We ran r²SCAN on Nb replacing Hf (NbHf) (site 3 of 3) in ordered Hf0.75Ti0.25O2 (Pm) (1/12 substitution) (remark: doubtful: two programs disagree under PBEsol) and found that its substitution energy is 2.93 eV. When P replacing Se (PSe) (next to 6 Sn) in Sn2GeSeTe2 (P3m1) (1/6 substitution) is calculated with r²SCAN, the lattice constant a is 4.279 Å, the lattice constant c is 21.85 Å, the mean distance from the doped site to its 6 nearest neighbours is 2.874 Å and the change in volume per atom is -2.685 %. When P replacing N (PN) (next to 2 In, 2 Sc and 2 Y) in YSc4In3N8 (C2/m) (1/16 substitution) is calculated with PBEsol, the substitution energy is 2.82 eV. We ran SOGGA on Ti3W5 (C2/m) and found that its density of states within about 0.4 eV of the Fermi level is 0.979 states/eV per atom. We ran OFR2 on Sn2CdTeS2 (Cmcm) (remark: doubtful: it includes the strain energy of another functional's geometry) and found that its energy of mixing from Sn2CdS3 and Sn2CdTe3 in the I4/mmm structure is 60.04 meV/atom. We ran rVV10 on vanadium replacing Mo in orthorhombic molybdic anhydride (doped with 12.5% vanadium) (remark: doubtful: the moment doesn't fit the electron count, so bands are partly filled on this k-mesh) and found that its net spin moment of the cell is 0.733 μB and its largest spin moment on one atom is 0.256 μB. We ran PBEsol on a (110)-oriented film of Fr3Bi (about 10 Å thick, with cesium in place of the outermost francium) and found that its mean distance to the nearest neighbour is 3.921 Å, its height between the outermost atoms is 7.476 Å and its distance from a replaced site to the nearest atom of the rest of the film is 3.926 Å. We ran PBEsol on the ScMnSi(100) surface (P4/nmm) (9.4 Å thick film) and found that its magnetic moment is 0.64 μB/atom. We ran HSE06 on Se replacing O (Se_O) (site 3 of 6) in ZnIn2VO6 (P1) (1/18 substitution) and found that its lattice constant a is 5.258 Å, its lattice constant b is 5.400 Å, its lattice constant c is 5.877 Å, its mean distance from the doped site to its 4 nearest neighbours is 2.498 Å and its change in volume per atom is 8.007 %. When the (010) surface of PtPdTe2Se2 (Pc) (13.0 Å film) is calculated with PBEsol, the surface energy is 0.42 J/m2. We ran PBEsol on the (110) surface of CuV2O6 (P-1) (6.4 Å film) and found that its mean distance to the nearest neighbour is 1.700 Å, its distance between the film's outermost nuclei is 5.183 Å and its shortest distance between two atoms is 1.639 Å. We ran PBEsol+DMFT on Sb replacing W (Sb_W) (site 3 of 3) in V2W3C2N3 (P3m1) (1/12 substitution) and found that its largest lasting moment of a d shell in the paramagnet is 0.110 μB and its largest instantaneous moment of a d shell is 1.714 μB.